Calculated properties

crystal  symmetry  system  method  remark  result
rhombohedral La₄Y₂O₉  No. 146  -  GGA-PBEsol  -  hole mass (harmonic mean over directions) 2.461 m_e; shear modulus (Hill average) 39.59 GPa; Young's modulus (Hill average) 107.7 GPa; elastic constant C11 220.4 GPa; elastic constant C12 138.4 GPa
Sr2HfGeO6  Fm-3m  at 5 GPa  HSE06@PBE  -  calculated band gap 6.81 eV
WMoO6  Pmma  Pmma order with 33% unlike pairs  GGA-PBEsol  -  energy of formation -2.10 eV/atom
2H-germanium carbide  -  initial structure: wurtzite  GGA-PBEsol  -  energy relative to the R3m structure 3.15 meV/atom
trigonal W₃MoSe₅Te₃  No. 156  -  rev-vdW-DF2  -  lattice constant a 3.386 Å; lattice constant c 26.95 Å; density 8.841 g/cm³; mean distance to the nearest neighbour 2.611 Å; shortest distance from W to its first shell of neighbours 2.563 Å; longest distance from W to its first shell of neighbours 2.716 Å
monoclinic ScGaAl₂N₄  No. 6  +3% (010) biaxial strain  GGA-PBE  -  calculated band gap 2.81 eV
trigonal TaNbMo₂Co₈  No. 156  -1% uniaxial deformation along [1-100]  GGA-PBEsol  -  lattice constant a 4.624 Å; lattice constant c 7.631 Å; density 10.95 g/cm³; mean distance to the nearest neighbour 2.424 Å; shortest distance from Mo to its first shell of neighbours 2.671 Å; longest distance from Mo to its first shell of neighbours 2.819 Å
orthorhombic Sr₂PdO₃  No. 71  -  HSE06@PBE  -  calculated smallest direct gap 2.299 eV
ZnNiTe2  P-3m1  -  GGA-PBEsol  without LO-TO splitting  top optical phonon 180 cm-1
HfNb3O8  C2/m  on the lattice of HfV3O8  GGA-PBE  -  mean distance to the nearest neighbour 1.969 Å; mean distance from the Nb site to its 6 nearest neighbours 1.995 Å
orthorhombic WMo₂  No. 69  -2% (100) biaxial strain  rev-vdW-DF2  -  volume 15.4 Å³/atom
tetragonal MnFeNi₆  No. 123  +0.5% (100) biaxial strain  MEAM (force field)  -  energy relative to the unstrained cell 0.419 meV/atom; mean in-plane stress, positive in tension 1.184 GPa
hexagonal WAl  No. 187  -  r²SCAN  without LO-TO splitting  top optical phonon 380 cm-1
D022 VNi₃  -  at p = 4.5 GPa  LDA  -  density of states within about 0.2 eV of the Fermi level 0.632 states/eV per atom; mean Fermi velocity 2.852 10⁵ m/s
Co2ZrSi2  I4/mmm  +3% biaxial strain in the (001) plane  GGA-PBEsol  -  volume 13.6 Å³/atom
chalcopyrite-type zinc tin diphosphide  -  -  GGA-PBE  -  volume 23.2 Å³/atom